DFT (LDA) run on InGa6P7 (P1, no. 1), neutral phosphorus monovacancy (site 3 of 4), 28-atom supercell, elemental reference states (remark: doubtful: it includes the strain energy of another functional's geometry) finished: defect formation energy = 3.76 eV
DFT-PBEsol run on Pd6Au5Al (Immm, no. 71), neutral palladium monovacancy (next to 1 Al, 7 Au and 5 Pd), 24-atom supercell, elemental reference states (remark: doubtful: it relaxed to a cell whose proportions differ from the given one's by over 8%) finished: defect formation energy = 1.13 eV
DFT-r2SCAN run on Mg6ZnAl (P3m1, no. 156), neutral zinc antisite on the magnesium site (site 2 of 2), 72-atom supercell, elemental reference states finished: defect formation energy = 0.08 eV
DFT-PBEsol run on ordered Ba0.75Ca0.25 (P4/mmm, no. 123), neutral barium monovacancy (next to 12 Ba and 2 Ca), 32-site supercell, μ_Ca at the Ca-rich limit finished: defect formation energy = 1.04 eV
MACE-MPA-0 (machine-learned potential) run on Ba3InS4Cl (I4/mcm), neutral Li interstitial, 36-atom cell, from the pure elements finished: defect formation energy = -0.47 eV
PET-MAD-S 1.6 (machine-learned potential) run on In4GaAl2As7 (R3m, no. 160), neutral arsenic monovacancy (site 2 of 7), 42-atom supercell, elemental reference states finished: defect formation energy = 3.16 eV
r²SCAN+SOC run on YScGa (P4/nmm, no. 129), neutral gallium antisite on the yttrium site, 24-atom supercell, elemental reference states finished: defect formation energy = 1.25 eV
DFT-HSE06 run on Rh3Cu3S8 (R-3m, no. 166), neutral sulfur monovacancy (next to 2 Cu and 2 Rh), 28-atom supercell, elemental reference states (remark: doubtful: it includes the strain energy of another functional's geometry) finished: defect formation energy = 0.56 eV